{"formula": "GaBiCl₆", "sg": "No. 149", "xc": "r2SCAN+D3(BJ)", "formation enthalpy [eV atom⁻¹]": -1.25}
{"formula": "KAuSe", "sg": "No. 63", "xc": "r2SCAN+SOC", "formation enthalpy [eV atom⁻¹]": -0.83}
{"formula": "Bi₃GaP₄", "sg": "No. 6", "xc": "r²SCAN", "formation enthalpy [eV atom⁻¹]": 0.13}
{"formula": "Ba₄Pb₂BiAsSb₂", "sg": "No. 6", "xc": "HSE06", "formation enthalpy [eV atom⁻¹]": -0.85}
{"formula": "MoSi2C3", "sg": "Imm2", "xc": "HSE06", "formation enthalpy [eV atom⁻¹]": 0.28}
{"formula": "CsRbMgSe₂", "sg": "No. 119", "xc": "HSE06", "formation enthalpy [eV atom⁻¹]": -0.91}
{"formula": "MgCd₄SSe₄", "sg": "No. 44", "xc": "PET-OMat-S (machine-learned potential)", "formation enthalpy [eV atom⁻¹]": -0.76}
{"formula": "Si₂TiS₃Se₃", "sg": "No. 156", "xc": "r2SCAN+D3(BJ)", "formation enthalpy [eV atom⁻¹]": -0.84}
{"formula": "InGaAs₂", "sg": "No. 25", "xc": "PBEsol", "formation enthalpy [eV atom⁻¹]": 0.04}
{"formula": "TiSi₃C₄", "sg": "No. 25", "xc": "AM05", "formation enthalpy [eV atom⁻¹]": -0.10}
{"formula": "HfTe₃", "sg": "No. 11", "xc": "LDA", "formation enthalpy [eV atom⁻¹]": -0.65}
{"formula": "NbNi2Cu", "sg": "P4/mmm", "xc": "r²SCAN", "formation enthalpy [eV atom⁻¹]": 0.06}